{"formula": "W_ad on Si/W-terminated C11b-WSi2(103)", "case": "unreconstructed surface", "xc": "r2SCAN + transition-state theory with r2SCAN vibrations", "remark": "this method missed its lab check on pure metals' adatoms; its lowest form is W on Si's site plus Si adatom; this ideal face wouldn't be stable in equilibrium", "log10 of the defect diffusion coefficient along [010] in cm²/s at 300 °C": -7.3}
{"formula": "Al6Re", "sg": "Cmcm", "case": "interstitial Re", "xc": "r2SCAN + transition-state theory with r2SCAN vibrations", "remark": "this method missed its lab check on diffusion in compounds; a lower path may exist", "base-10 logarithm of the b-axis defect diffusivity in cm²/s at 300 °C": -15.4}
{"formula": "the Pd vacancy on Si-terminated MnP-type PdSi(100)", "case": "ideal cut", "xc": "RPBE + transition-state theory with r2SCAN vibrations", "remark": "the same calculation in r2SCAN missed its lab check on pure metals' adatoms; its lowest form is Si vacancy plus Si on Pd's site; another, rearranged cut of this plane is lower; this ideal face wouldn't be stable in equilibrium", "log10 of the defect diffusion coefficient along [010] in cm²/s at 300 °C": -11.4}
{"formula": "NiSi2", "sg": "Fm-3m", "case": "Ni-Si divacancy", "xc": "r2SCAN + transition-state theory with r2SCAN vibrations", "remark": "this method missed its lab check on diffusion in compounds; an unusually large prefactor, for which the harmonic approximation is untested", "log₁₀ of the defect's own diffusivity (cm²/s, not multiplied by defect concentration) at 300 °C": -16.2}